Calculated properties

Crystal  Space group  System  Functional  Remark  Result
reaction Ir(Cp)* → Ir(cyclo[CCHCHCHCH])* + H* on Al/Ir-terminated IrAl(110)  -  -  rev-vdW-DF2  this method missed its lab check  forward activation barrier from the adsorbed reactant 1.12 eV
isolated system of one neutral cobalt atom and one neutral tellurium atom  -  lowest-energy spin-unrestricted solution found  scalar-relativistic r²SCAN  -  S² expectation value at an internuclear distance of 0.3 Å 0.76; S² expectation value at an internuclear distance of 0.35 Å 1.76; S² expectation value at an internuclear distance of 0.4 Å 0.75; S² expectation value at an internuclear distance of 0.45 Å 0.76; S² expectation value at an internuclear distance of 0.5 Å 0.76; S² expectation value at an internuclear distance of 0.6 Å 0.76
Mo8P5  Pm  -  optB88-vdW//rev-vdW-DF2  not checked against measurements  ΔGf at T = 200 °C (harmonic, reference states: solid Mo, black P) -0.442 eV/atom; ΔGf at T = 300 °C (harmonic, reference states: solid Mo, black P) -0.440 eV/atom; ΔGf at T = 400 °C (harmonic, reference states: solid Mo, black P) -0.438 eV/atom
single Mo adatom at a close-packed step on Mo(110) with In in every other edge site  -  -  DFT (PBEsol)  the same calculation in r2SCAN+rVV10 missed its lab check on barriers; the adatom is metastable, as it's lower once it enters or rearranges the surface; the added element's arrangement is assumed  Ed on the upper terrace (hop mechanism) 0.607 eV; edge-diffusion activation barrier at the lower step edge (hop mechanism) 0.876 eV; activation energy for hopping down over the step edge, starting at the upper edge 2.355 eV; EES (hopping), descent saddle relative to terrace saddle 2.173 eV; step-descent barrier by exchange, from the upper step edge 0.630 eV; ESB for descent by exchange (descent transition state relative to terrace transition state) 0.448 eV